r2SCAN+rVV10 run on AlN(10-10) surface with one NH2 on every surface Al atom and one H on every surface N atom, etch step *Al + *NH2 + HCl(g) + H2O(g) → *Al-Cl + H2O(g) + NH3(g) (HCl turning NH2 into NH3, with H2O as the proton's relay), 0.93 nm² surface cell (remark: the saddle covers only a later part of the step; charges from the smooth valence density) finished: Bader charge of the reacting Al atom at the transition state = 2.42 e, Bader charge of the reacting N atom at the transition state = -1.41 e, Bader charge of the reacting Cl atom at the transition state = -0.81 e, Bader charge of the reacting O atom at the transition state = -1.33 e